HO–Si(O)–S–Si(O)(O)–NH2 dimers at +2% strain by DFT-PBE => strain and steric energy 1.08 eV per dimer, ionization energy 4.79 eV
orthorhombic GeS by r2SCAN+D4 => layer exfoliation energy 26.8 meV/Å^2
NbCuB (space group No. 63) by DFT-r2SCAN => magnetization M 0.00 μB per atom
LaRhH (0 0 1) surface (space group No. 63) by r2SCAN+rVV10 => workfunction 2.55 eV
VCr (space group No. 221) by DFT-r2SCAN => magnetization M 0.35 μB per atom
TiNbSe4 (space group No. 8) by r2SCAN+rVV10 (remark: the magnetic order is undecided) => largest atomic magnetic moment 0.42 μB, μ0M 0.09 T, modulus of the electron spin polarization P(EF) 75 %, magnetic energy difference ΔE = E_other − EFM (lowest-energy other order) 0.0 meV per magnetic atom
Ag3TaS4 (space group No. 215) by the study of doping limits (r2SCAN+rVV10, against HSE06's band edges) => lowest Fermi level attainable by p-type doping, referenced to the VBM 0.10 eV, n-type doping limit below the CBM 1.10 eV, lesser of the p-type doping limit above EV and the n-type doping limit below EC 0.10 eV
CuInSe2 containing 10^18 Cd atoms/cm³, grown at 950 °C, anion richness 0.8 (0 = anion-poor, 1 = anion-rich) and copper share 1 by VASP (PBEsol with hybrid band edges) => common logarithm of the number of holes per cubic centimeter 18.14, log₁₀(compensating charge density/cm⁻³) 19.86, dopant chemical potential relative to saturation -0.831 eV
Si: the Si(001) surface with 3 N and 2 O added, structure e67ea7 by our DFT code (PBEsol) => E_rel (start = 0) -0.09 eV
RbCdAlF6 (space group No. 216) by DFT-r2SCAN => magnetization M 0.00 μB per atom
chalcopyrite ZnSiAs2 by DFT-r2SCAN => magnetization M 0.00 μB per atom
Pa3Te (1 0 0) surface (space group No. 221) by DFT-PBE => surface energy 1.39 J/m²
Zn4SiPo6 (space group C222) by DFT-HSE06 => calculated band gap 0.80 eV
LaPt2In (10-12) surface (space group No. 194) by DFT-r2SCAN => workfunction 3.61 eV
TaTc (1 1 1) surface (space group No. 221) by DFT-PBE => surface energy 3.28 J/m²
Cs3As2Cl9 (space group No. 164) by r2SCAN+rVV10 => formation energy per atom -1.61 eV per atom
PbSn2S6 (space group No. 162) by r2SCAN+rVV10 => average volume per atom 23.6 A^3/atom
Ba2CuNiN2 (0 0 1) surface (space group No. 14) by DFT-r2SCAN => surface energy 0.47 J/m²
Al(CN)3 (space group No. 225) by r2SCAN+rVV10 => mass density 1.25 g/cc, signed distance to the hull of all other phases (positive above) 466 meV/atom, cohesive energy of the solid 5.92 eV per atom
MgAs2O6 (space group No. 162) by DFT-PBEsol => magnetization M 0.00 μB per atom
4H-SiC:Al ([Al] = 10^18.9 cm⁻³, growth temperature 2100 °C, anion share 0.8) by VASP (PBEsol) (remark: in holes, at the solubility limit) => log10 doping limit (cm⁻³) 20.59
Sc4O4SeS (space group P-3m1) by DFT-HSE06 => calculated minimum direct band gap 2.81 eV
ErLuCl6 (space group No. 38) by r2SCAN+rVV10 (remark: 4f moments left out) => magnetization M 0.00 μB per atom
lanarkite-type Pb2O(SeO4) by DFT-r2SCAN => mass density 7.15 g/cc, signed distance to the hull of all other phases (positive above) -15 meV/atom, cohesive energy of the solid 3.89 eV per atom
rock-salt LaSb (space group Fm-3m), (100) surface by DFT-r2SCAN => surface energy 0.54 J/m²
NaLaS2 (space group I41/amd) by DFT-r2SCAN => minimum anti-site pair energy 0.66 eV
NbPtGe (space group Pnma), (001) surface by DFT-r2SCAN => workfunction 4.53 eV
Sc4Ru7Ge6 (space group Im-3m) by DFT-r2SCAN => mass density 8.24 g/cc, signed distance to the hull of all other phases (positive above) 12 meV/atom, cohesive energy of the solid 5.56 eV per atom, N(EF) 0.67 per eV per atom
RaAcI5 (space group P21/m) by r2SCAN+rVV10 => mass density 5.47 g/cc, signed distance to the hull of all other phases (positive above) 82 meV/atom, cohesive energy of the solid 3.68 eV per atom
ThNiSb (1 1 1) surface (space group No. 216), spin-unpolarized by DFT-r2SCAN => surface energy 1.21 J/m²
CaDy2ThS6 (space group P21/m) by DFT-r2SCAN => formation energy per atom -2.35 eV per atom
Rh2TiAl (space group Fm-3m), (211) surface by DFT-r2SCAN => surface energy 2.11 J/m²